Simulation summary

formula & symmetry & functional & result & expt. \\
\hline
Hg2 S1 Se1 Sn1 Te1 & P2$_{1}$, monoclinic & DFT (PBEsol) & CBM effective mass 0.36 mₑ & - \\
Ni2CuAl & P4/mmm & MACE-MPA-0 (machine-learned potential) & atomic volume 11.7 A^3/atom & - \\
Ca$_2$LaLu & P4mm, no. 99 & r2SCAN meta-GGA & mass density 4.308 g/cm^3; mean distance to the closest neighbouring atom 3.613 angstrom; unit-cell parameter a 3.831 angstrom; c-axis length 10.35 angstrom; average of the 12 shortest interatomic distances from the Lu site 3.658 angstrom & - \\
ordered Hg$_{0.75}$Zn$_{0.25}$S$_{0.25}$Te$_{0.75}$ & R3m, no. 160 & MACE-MPA-0 (machine-learned potential) & bulk modulus 39 GPa & - \\
B$_4$PAsSb$_2$ & Amm2, no. 38 & PET-OMAD-S (machine-learned potential) & elastic Debye temperature θ$_D$ 531.1 K & - \\
quicklime & P4$_2$/mnm, no. 136 & G0W0+BSE & n$_{BSE}$(589 nm) 1.815 & CaO (Fm-3m): refractive index = 1.83 (at 589.3 nm, 293 K) \\
BaCaBiF & P4/nmm & r2SCAN meta-GGA & atomic volume 30.6 A^3/atom & - \\
Zn$_2$SnSe$_4$ & P$\bar{4}$2m, no. 111 & r2SCAN+D3(BJ)-ATM & directional harmonic mean hole mass ⟨1/m$_h$*⟩⁻¹ 0.328 mₑ & - \\
Cu$_2$SiSTeSe & P2$_1$, no. 4 & PET-MAD-S 1.6 (machine-learned potential) & bulk modulus 67 GPa & - \\
Cd$_3$PbSe$_4$ & R3m, no. 160 & SevenNet-0 (machine-learned potential) & atomic volume 32.1 A^3/atom & - \\
ordered HgS$_{0.25}$Se$_{0.5}$Te$_{0.25}$ & I$\bar{4}$2m, no. 121 & DFT (PBEsol) & ΔE$_f$ -0.18 eV/atom & - \\
Ca2RuZn3 & R-3m & r2SCAN+D3(BJ) & D(E) averaged from about 0.4 eV below to about 0.4 eV above E$_F$ 0.460 states/eV per atom & - \\